r2SCAN meta-GGA predicts that tetragonal Ca2Zn3Ga5 in P-4m2 has a mean atoms-in-molecules (AIM) basin volume for Ca of 14.5 Å^3, a mean atoms-in-molecules (AIM) basin volume for Zn of 19.0 Å^3 and a mean atoms-in-molecules (AIM) basin volume for Ga of 20.8 Å^3. r2SCAN meta-GGA predicts that cubic GdMg3 in Fm-3m has a mean atoms-in-molecules (AIM) basin volume for Gd of 28.6 Å^3 and a mean atoms-in-molecules (AIM) basin volume for Mg of 23.3 Å^3. r2SCAN meta-GGA gives orthorhombic Sc6RuIn5 in Cmmm a mean atoms-in-molecules (AIM) basin volume for Sc of 12.5 Å^3, a mean atoms-in-molecules (AIM) basin volume for Ru of 30.3 Å^3 and a mean atoms-in-molecules (AIM) basin volume for In of 29.7 Å^3. r2SCAN+rVV10 gives rhombohedral CsLiTlSb in R3m a mean atoms-in-molecules (AIM) basin volume for Cs of 42.9 Å^3, a mean atoms-in-molecules (AIM) basin volume for Li of 4.3 Å^3, a mean atoms-in-molecules (AIM) basin volume for Tl of 39.8 Å^3 and a mean atoms-in-molecules (AIM) basin volume for Sb of 53.4 Å^3. r2SCAN meta-GGA predicts that tetragonal HfAl2 in I41/amd has a mean atoms-in-molecules (AIM) basin volume for Hf of 17.1 Å^3 and a mean atoms-in-molecules (AIM) basin volume for Al of 17.6 Å^3. r2SCAN+rVV10 gives monoclinic Rb2LaPmSe4 in P2/m a mean atoms-in-molecules (AIM) basin volume for Rb of 28.8 Å^3, a mean atoms-in-molecules (AIM) basin volume for La of 22.2 Å^3, a mean atoms-in-molecules (AIM) basin volume for Pm of 19.7 Å^3 and a mean atoms-in-molecules (AIM) basin volume for Se of 40.5 Å^3. r2SCAN+rVV10 predicts that monoclinic ordered PbBr1.5Cl0.5 in C2/m has a mean atoms-in-molecules (AIM) basin volume for Pb of 24.7 Å^3, a mean atoms-in-molecules (AIM) basin volume for Br of 39.0 Å^3 and a mean atoms-in-molecules (AIM) basin volume for Cl of 29.5 Å^3. r2SCAN meta-GGA predicts that double perovskite lanthanum zinc titanate has a mean atoms-in-molecules (AIM) basin volume for La of 17.5 Å^3, a mean atoms-in-molecules (AIM) basin volume for Zn of 8.4 Å^3, a mean atoms-in-molecules (AIM) basin volume for Ti of 6.7 Å^3 and a mean atoms-in-molecules (AIM) basin volume for O of 12.2 Å^3. r2SCAN meta-GGA gives gamma-barium metaphosphate a mean atoms-in-molecules (AIM) basin volume for Ba of 24.1 Å^3, a mean atoms-in-molecules (AIM) basin volume for P of 2.9 Å^3 and a mean atoms-in-molecules (AIM) basin volume for O of 16.0 Å^3. r2SCAN+rVV10 predicts that monoclinic C24H28O11S2 in C2 has a mean atoms-in-molecules (AIM) basin volume for C of 9.4 Å^3, a mean atoms-in-molecules (AIM) basin volume for H of 6.3 Å^3, a mean atoms-in-molecules (AIM) basin volume for O of 16.5 Å^3 and a mean atoms-in-molecules (AIM) basin volume for S of 5.5 Å^3. r2SCAN+rVV10 gives tetragonal Ba2TeF2 in I4/mmm a mean atoms-in-molecules (AIM) basin volume for Ba of 25.6 Å^3, a mean atoms-in-molecules (AIM) basin volume for Te of 50.0 Å^3 and a mean atoms-in-molecules (AIM) basin volume for F of 15.3 Å^3. r2SCAN+rVV10 predicts that triclinic C26H36N2O4 in P-1 has a mean atoms-in-molecules (AIM) basin volume for C of 9.1 Å^3, a mean atoms-in-molecules (AIM) basin volume for H of 6.4 Å^3, a mean atoms-in-molecules (AIM) basin volume for O of 14.5 Å^3 and a mean atoms-in-molecules (AIM) basin volume for N of 14.2 Å^3. r2SCAN+rVV10 gives orthorhombic CsBi3S5 in Pnma a mean atoms-in-molecules (AIM) basin volume for Cs of 38.1 Å^3, a mean atoms-in-molecules (AIM) basin volume for Bi of 22.4 Å^3 and a mean atoms-in-molecules (AIM) basin volume for S of 30.7 Å^3. r2SCAN meta-GGA gives La3Ga4Al2 in C2/m a mean atoms-in-molecules (AIM) basin volume for La of 24.6 Å^3, a mean atoms-in-molecules (AIM) basin volume for Ga of 28.0 Å^3 and a mean atoms-in-molecules (AIM) basin volume for Al of 17.1 Å^3. r2SCAN+rVV10 gives CsNiPaSe3 in P21/m a mean atoms-in-molecules (AIM) basin volume for Cs of 36.6 Å^3, a mean atoms-in-molecules (AIM) basin volume for Ni of 14.1 Å^3, a mean atoms-in-molecules (AIM) basin volume for Pa of 20.2 Å^3 and a mean atoms-in-molecules (AIM) basin volume for Se of 32.7 Å^3. r2SCAN meta-GGA gives monoclinic TlCoTiS3 in P21/m a mean atoms-in-molecules (AIM) basin volume for Tl of 29.6 Å^3, a mean atoms-in-molecules (AIM) basin volume for Co of 11.8 Å^3, a mean atoms-in-molecules (AIM) basin volume for Ti of 9.0 Å^3 and a mean atoms-in-molecules (AIM) basin volume for S of 24.6 Å^3. r2SCAN+rVV10 gives C14H10Br2Cu2N4 in C2/c a mean atoms-in-molecules (AIM) basin volume for Cu of 13.9 Å^3, a mean atoms-in-molecules (AIM) basin volume for C of 10.0 Å^3, a mean atoms-in-molecules (AIM) basin volume for N of 13.0 Å^3, a mean atoms-in-molecules (AIM) basin volume for H of 6.4 Å^3 and a mean atoms-in-molecules (AIM) basin volume for Br of 39.1 Å^3. r2SCAN+U gives triclinic Li2PbNpCl8 in P-1 a mean atoms-in-molecules (AIM) basin volume for Li of 3.8 Å^3, a mean atoms-in-molecules (AIM) basin volume for Pb of 25.0 Å^3, a mean atoms-in-molecules (AIM) basin volume for Np of 18.5 Å^3 and a mean atoms-in-molecules (AIM) basin volume for Cl of 35.6 Å^3. r2SCAN meta-GGA predicts that tetragonal Ti2Ni9As in P4/mmm has a mean atoms-in-molecules (AIM) basin volume for Ti of 8.8 Å^3, a mean atoms-in-molecules (AIM) basin volume for Ni of 11.6 Å^3 and a mean atoms-in-molecules (AIM) basin volume for As of 14.2 Å^3. r2SCAN meta-GGA predicts that Sr2Cu4AlSi in P-3m1 has a mean atoms-in-molecules (AIM) basin volume for Sr of 21.1 Å^3, a mean atoms-in-molecules (AIM) basin volume for Cu of 20.6 Å^3, a mean atoms-in-molecules (AIM) basin volume for Al of 13.6 Å^3 and a mean atoms-in-molecules (AIM) basin volume for Si of 24.3 Å^3. r2SCAN+U predicts that orthorhombic MgNiF4 in Cmmm has a mean atoms-in-molecules (AIM) basin volume for Mg of 4.5 Å^3, a mean atoms-in-molecules (AIM) basin volume for Ni of 8.8 Å^3 and a mean atoms-in-molecules (AIM) basin volume for F of 13.2 Å^3. r2SCAN meta-GGA gives Rh2Pt6Sn in P42/mnm a mean atoms-in-molecules (AIM) basin volume for Rh of 14.1 Å^3, a mean atoms-in-molecules (AIM) basin volume for Pt of 16.1 Å^3 and a mean atoms-in-molecules (AIM) basin volume for Sn of 12.9 Å^3. r2SCAN meta-GGA gives monoclinic Li6AlSb3 in P21/m a mean atoms-in-molecules (AIM) basin volume for Li of 4.2 Å^3, a mean atoms-in-molecules (AIM) basin volume for Al of 14.3 Å^3 and a mean atoms-in-molecules (AIM) basin volume for Sb of 58.6 Å^3. r2SCAN meta-GGA predicts that tetragonal Pd2AgAu9 in P4/mmm has a mean atoms-in-molecules (AIM) basin volume for Pd of 15.4 Å^3, a mean atoms-in-molecules (AIM) basin volume for Ag of 15.1 Å^3 and a mean atoms-in-molecules (AIM) basin volume for Au of 17.6 Å^3.